Calculated properties

We ran LDA on hexagonal ZnS in P6₃mc, #186 (biaxial ε_∥ = +3%, (0001) plane) and found that its calculated VBM–CBM gap is 1.53 eV. In the lab, unstrained ZnS (β (cubic)) shows a band gap of 3.6 eV (direct).